DFT results

With LAK ΔSCF on r²SCAN geometries, we obtain for a Ga atom (neighbours O at 1.80, 1.81 and 1.84 Å; H at 1.70 Å; nearest metal Zn at 3.02 Å; 1.7 Å from the defect) at an O vacancy holding one H (charge -1; as H on metal; the missing O was bonded to 1 In, 1 Ga and 2 Zn; nearest metals Ga at 1.9 Å, Zn at 2.1 Å, In at 2.3 Å, Ga at 2.4 Å and Zn at 2.5 Å) in amorphous InGaZnO4 (cooled at 270 K/ps) (remark: not checked against measurements; a learned potential made the glass; metals trap two of the electrons, and in HSE06 such forms are almost never as stable as charge +1; without the cell's charged background, about 0.2 eV higher per unit of positive charge) a gallium 2p core-level binding energy minus its mean value in the film without defects of -0.18 eV.